Calculated properties

compound	symmetry	case	method	remark	result
D019 WIr<sub>3</sub>	#194	(10-10)-oriented surface, thickness t = 4.8 Å	PBEsol	doubtful	density of states within about 0.2 eV of the Fermi level 1.056 states/eV per atom
NaZnAsO4	I-4	Sb substituting for Zn, 1 in 5	AK13	-	net spin moment of the cell 1 μB; largest spin moment on one atom 0.255 μB
tetragonal Ba<sub>2</sub>SrNBi	#123	Sr<sub>Ba</sub><sup>0</sup> defect, 30-atom supercell, elemental reference states	HSE06	doubtful: it includes the strain energy of another functional's geometry	formation energy -0.10 eV
monoclinic Ba<sub>2</sub>GeO<sub>2</sub>Te<sub>2</sub>	#11	(010)-oriented surface, thickness t = 12.8 Å	r²SCAN	-	ionization potential 5.23 eV
tetragonal GdRuSi	#129	(100)-oriented surface, thickness t = 4.2 Å	PBEsol	-	surface energy 1.71 J/m²
monoclinic MgZnSn<sub>3</sub>O<sub>8</sub>	#8	Sn<sub>i</sub><sup>0</sup> defect, 26-atom supercell, elemental reference states	PBEsol	-	formation energy 3.19 eV
monoclinic Rb<sub>4</sub>Hg<sub>2</sub>O	#12	(010)-oriented surface, thickness t = 10.7 Å	r²SCAN	-	work function 1.92 eV
Sc2Pt2Ga	-	(100) film, about 8 Å thick (on the ordered crystal's own axes), with In for the outermost Ga	PBEsol	-	work function 4.37 eV
InSb3Se6	P21/m	(010) surface, 6.1 Å film	HSE06	doubtful	computed band gap 0.68 eV
monoclinic ordered PtSe<sub>1.5</sub>Te<sub>0.5</sub>	#6	-	HSE12s	-	computed band gap 0.00 eV
In3GaAs4	P-4m2	Ge substituting for In (site 3 of 3), 1 in 12	HSE06	doubtful	substitution energy 1.38 eV
orthorhombic MoNi<sub>7</sub>	#38	-	SevenNet-l3i5 (machine-learned potential)	-	volume 11.3 Å³ per atom
monoclinic Ba<sub>3</sub>IrO<sub>6</sub>	#12	(010)-oriented surface, thickness t = 12.0 Å	PBEsol	not the ground state	density of states within about 0.2 eV of the Fermi level 0.320 states/eV per atom; spin polarisation near the Fermi level 8.88 %; largest spin moment on one atom 1.204 μB
orthorhombic Pt<sub>3</sub>Ag<sub>7</sub>	#25	-	HSE12s	-	density of states within about 0.2 eV of the Fermi level 0.371 states/eV per atom
WMo3SSe7	P3m1	neutral Se vacancy (site 2 of 7), 36-atom cell, from the pure elements	PBEsol	doubtful: it includes the strain energy of another functional's geometry	formation energy 3.09 eV
CsAuTe	Pmma	(001) surface, 14.5 Å film	HSE03+SOC	doubtful: it includes the strain energy of another functional's geometry	surface energy 0.07 J/m²
rhombohedral MnPt<sub>2</sub>Al<sub>4</sub>	#166	Mn<sub>Al</sub><sup>0</sup> defect (11-fold site), 28-atom supercell	PBEsol+DMFT	-	largest lasting moment of a d shell in the paramagnet 3.843 μB; largest instantaneous moment of a d shell 3.946 μB
tetragonal RbBe<sub>4</sub>As<sub>3</sub>	#123	Be<sub>i</sub><sup>0</sup> defect, 64-atom supercell	r²SCAN	-	largest shift of a host atom 0.319 Å
Cd3HgS4	P1	neutral S vacancy (site 1 of 8), 32-atom cell	r²SCAN	-	mean outward shift of the defect site's first shell of neighbours -0.108 Å; largest shift of a host atom 1.411 Å
rhombohedral Hf<sub>6</sub>Zn<sub>7</sub>	#166	(10-11)-oriented surface, thickness t = 4.4 Å	r²SCAN	-	computed band gap 0.00 eV
tetragonal BaPtSnGe<sub>2</sub>	#107	-	LDA	-	density of states within about 0.4 eV of the Fermi level 0.368 states/eV per atom
Zr10FeSb5	C2	Hf substituting for Zr (6-fold site), 1 in 20	HSE12s	doubtful: the cells may be in different spin or electronic states, so their differences needn't come from the stated change	spin polarisation near the Fermi level -1.45 %; net spin moment of the cell 5.231 μB
tetragonal Ti<sub>3</sub>TaRu<sub>2</sub>	#123	Zr<sub>Ta</sub> defect, 1 in every 4 substituted	r²SCAN	-	density of states within about 0.4 eV of the Fermi level 0.619 states/eV per atom
TiGeO4	I-4m2	(100) surface, 5.6 Å film	r2SCAN+SOC	-	electron affinity 4.30 eV